Zr$_3$B$_5$C (space group P$\bar{6}$2m, No. 189) | r2SCAN meta-GGA | crystal density 6.25 g/cm³ | energy relative to the most stable decomposition products 158 meV per atom | E$_{coh}$ 7.02 eV per atom | DOS at the Fermi level 0.22 per eV per atom